Computed values

[r2SCAN+rVV10] amorphous Ta2O5, reaction Ta-O + H2S → Ta-SH + H-O of one molecule with one Ta-O bond, at one 1.84 Å bond picked for a low transition state, with the attacked Ta bonded to 6 O, and the leaving O to 2 Ta at an angle of 141° to the bond, with the molecule beside it, before it reacts (remark: a learned potential made the glass; other bonds change too): r(Ta_attacked–O_leaving) = 1.85 Å, distance from the molecule-derived S to the attacked Ta site = 3.82 Å, interatomic distance between the reacting molecule's S and the migrating H = 1.34 Å, separation between the departing oxygen and the hydrogen being transferred = 3.83 Å